Calculated properties

With HSE, we obtain for AgZn2AuO4 (C2/m) a formation enthalpy of -0.74 eV per atom.
Calculations on strontium monoaluminate (C2) with r²SCAN yield a formation enthalpy of -3.32 eV per atom. Measurements on SrAl2O4 (P21) find a formation enthalpy of -2340.5 kJ/mol (298 K).